DFT results

Within DD-RSH-CAM, Sr₅N₂Se₂ (C2/m, #12) is found to have a theoretical smallest direct gap of 1.997 eV.

Nb₂PtPd₃ (Pmm2, #25) was studied in PBEsol, where its formation energy equals -0.5 eV per atom.

Be₄CdS₅ (P3m1, #156) was studied in PBEsol, where its formation energy equals -0.9 eV per atom.

Within EAM (force field), Co3Ag4Cu (P2/m) is found to have a shear modulus (Hill average) of 44.01 GPa, a Young's modulus (Hill average) of 119.6 GPa, a Poisson's ratio (Hill average) of 0.359, a longitudinal speed of sound in a polycrystal of 4.546 km/s, a transverse speed of sound in a polycrystal of 2.134 km/s and an elastic Debye temperature of 293.7 K.